With DFT (r2SCAN), we obtain for C1 Nb1 W1 (P-3m1) a ΔHf of -0.34 eV atom⁻¹. Calculations on Ga1 Li2 O4 V1 (I-4) with DFT (r2SCAN) yield a ΔHf of -2.26 eV atom⁻¹. With DFT (r2SCAN), we obtain for C3 Ta3 W2 Zr1 (P3m1) a ΔHf of -0.48 eV atom⁻¹. With DFT (r2SCAN), we obtain for ScSeF (P4/nmm) a ΔHf of -2.86 eV atom⁻¹. Calculations on Al1 Ca1 Zn1 (Imma) with DFT (PBEsol) yield a ΔHf of -0.31 eV atom⁻¹. With DFT (r2SCAN), we obtain for La3Fe2RuCo6 (C2/m) a ΔHf of 0.02 eV atom⁻¹. Calculations on La4 N2 S2 Se1 (C2/m) with DFT (PBEsol) yield a ΔHf of -1.91 eV atom⁻¹. Calculations on ordered Sn0.125Si0.375Ge0.5 (R3m) with optB88-vdW (remark: doubtful: it includes the strain energy of another functional's geometry) yield a ΔHf of 0.09 eV atom⁻¹. With r²SCAN+rVV10, we obtain for B1 S1 (Fm-3m) a ΔHf of 0.72 eV atom⁻¹. Calculations on Cu6 S2 Se1 (I4/mmm) with PET-OMat-S (machine-learned potential) yield a ΔHf of -0.03 eV atom⁻¹. With TM, we obtain for Al1 Ga2 O6 Sc1 (R-3) (remark: doubtful: it includes the strain energy of another functional's geometry) a ΔHf of -2.59 eV atom⁻¹. Calculations on Cu1 Mo4 Pt3 (Amm2) with DFT (PBEsol) yield a ΔHf of -0.21 eV atom⁻¹.